Computed values

Task: estimate the r2SCAN+rVV10 result for Ge3Te2Se (Pmmn).
Answer: electron effective mass 0.17 m0

Task: estimate the DFT-r2SCAN result for BeHgPO4 (#33).
Answer: calculated band gap including spin-orbit coupling 0.00 eV

Task: estimate the r2SCAN+U+rVV10 result for FeSbO2Cl (P1).
Answer: calculated minimum direct band gap 2.69 eV and calculated band gap including spin-orbit coupling 2.65 eV

Q: What does r2SCAN+U give for Rb2Pu2O7 (P21/c)?
A: The occupation n_4p per Rb atom is 5.9, the centroid of the occupied Rb 4p PDOS (E_VBM = 0) is -9.58 eV, the occupation n_6d per Pu atom is 1.6, the centroid of the occupied Pu 6d PDOS (E_VBM = 0) is -3.55 eV, the occupation n_5f per Pu atom is 4.7 and the centroid of the occupied Pu 5f PDOS (E_VBM = 0) is -2.07 eV.